Calculated properties

Task: estimate the vdW-DF2 result for HfBr₄ on the bare ruthenium (0001) surface (associative (non-dissociative) adsorption at 0.99 nm⁻²).
Answer: shortest bond from adsorbate Hf to surface Ru 2.65 Å